Computed values

r2SCAN shifted to the HSE06 gap run on Ga2CuLiS4 in No. 82 finished: refractive index perpendicular to the c axis at 589 nm = 2.48, refractive index for 589 nm light polarised parallel to the c-axis = 2.46